## monoclinic HfO2, Hf vacancy (VHf), charge -1, spin 1/2, about C1 symmetry, nucleus: Hf with 7 O at 2.05 to 2.24 Å, 5.77 Å from the atom with the most spin
PBEsol on HSE06 geometries results
remark: the state is in doubt; the isotropic part lacks core polarization
isotropic component of the ¹⁷⁷Hf hyperfine tensor: 1.79 MHz
dipolar ¹⁷⁷Hf hyperfine coupling constant T (A∥ = a_iso + 2T): 0.14 MHz

## gaseous BCl2I
PBE0-D3(BJ) results
B-Cl bond distance, center to ligand: 1.735 Å
B-I bond distance, center to ligand: 2.118 Å
intrinsic atomic orbital partial charge on the central boron: -0.01 e
QTAIM charge on the central B: 1.61 e

## short-circuited W(110)/Hf0.5Zr0.5O2(001)/W(110) capacitor with a polar Pca2_1 film, monodomain layer 8 cation planes thick, ordered cation sublattice, abrupt junctions, bcc W strained to be commensurate with the layer, P measured from cubic fluorite, O-rich upper interface (1/6 extra per outermost cation), polarized toward it
TASK on r2SCAN+rVV10 geometries results
remark: the same calculation in HSE06 missed its lab check
EC − EF at the interface that the polarisation points away from: 1.94 eV
φBn at the interface where P points from the film into the electrode: 2.23 eV
hole barrier height for polarization directed away from the interface: 3.41 eV
Φp (P pointing toward the interface): 3.11 eV

## O interstitial in an Pt(111)/amorphous HfO2/Pt(111) stack, separation of 1.7 Å from the electrode's top atomic plane facing interface 1, areal concentration 9.9×10¹³ cm⁻²
LAK results
remark: one site in one model; the defect moves or rebonds away from this site; run without spin
Bader electrons gained by the electrode from the defect: -0.95
Bader charge on O: -1.23 e

## TaSi2 (space group #180), Sc on Ta's site at the stacking fault on (0001), rigid-body shift (1/6)[2-1-10]
RPBE on r2SCAN geometries results
remark: not checked against measurements
segregation energy at the site closest to the fault plane (negative = bound): 0.151 eV
minimum segregation energy among sites near the fault, negative if attractive: 0.106 eV

## diffusion of the Mo vacancy along the (103)[010] symmetric tilt grain boundary in C11b MoSi2
PBEsol results
remark: not checked against measurements
segregation energy relative to the same defect in bulk MoSi2 (negative = favourable): -0.88 eV

## Al2O3 on In-terminated InP(001), O atom (bonded to 2 Al at 1.72 to 1.81 Å with an angle of 137°; 2.7 Å into the amorphous Al2O3 from the interface) in a stack
r2SCAN ΔSCF on HSE06 geometries results
remark: atoms' shifts narrowly missed their lab check; one small model of the interface
ΔBE(O 1s) vs. the amorphous Al2O3 interior mean: -1.44 eV

## the reaction 4 IrAl(s) + Ir(acac)3(g) → 2 Al2O3(s) + 5 Ir(s) + 39/4 C(s) + 21/4 CH4(g), acac: acetylacetonate
RPBE//rev-vdW-DF2 results
remark: this method missed its lab check, putting depositions too far uphill
electronic energy change of the reaction, ΔE: -13.85 eV
reaction Gibbs energy at 200 °C with all gaseous species at partial pressures of 1 bar: -15.99 eV
reaction Gibbs energy at 300 °C with all gaseous species at partial pressures of 1 bar: -16.34 eV
reaction Gibbs energy at 400 °C with all gaseous species at partial pressures of 1 bar: -16.68 eV

## H2(a) → 2 H(a) over Ir(111) predosed with F to 13.6 atoms/nm², lateral cell area: 1.03 nm²
harmonic transition-state theory on RPBE//rev-vdW-DF2 results
log10 kf(200 °C) in s⁻¹: 9.5
log10 kf(300 °C) in s⁻¹: 10.0
log10 kf(400 °C) in s⁻¹: 10.4
common logarithm of the rate constant of the back reaction in s⁻¹ per site, at 300 °C and unit coverages: 10.4
log10(sr) at 300 °C, with sr the reactive sticking coefficient without blocking by the layer: -1.0

## Ca/Ti co-doped rocksalt AlN with 25% Ca and 25% Ti on the cation sites, relaxed lattice parameters and positions (zero stress), one Al24Ca12Ti12N48 SQS, no configurational averaging
PBEsol results
remark: not checked against measurements
lattice parameter a: 4.321 Å

## gas-phase dissociative ionization e⁻ + InMe2(NEtMe) → InMe2 + NEtMe⁺ (rearranged) + 2 e⁻
PBE0-D3(BJ)//ωB97X-D3(BJ) results
remark: not checked against measurements
thermochemical threshold at 0 K: 7.79 eV

## the aqueous equilibrium [Hf(OH)6]²⁻ + C4H6O6 ⇌ [Hf(C4H3O6)(OH)3(H2O)]²⁻ + 2 H2O, ligand, in any protonation state: L-tartrate
LC-ωPBE-D3(BJ)/SMD//B3LYP-D4 with no outer waters results
remark: not checked against measurements, and ωB97M-V/SMD's mean absolute error on binding constants is 8.1 log units
logarithm of the equilibrium constant (log_10 K) at 25 °C: 23.6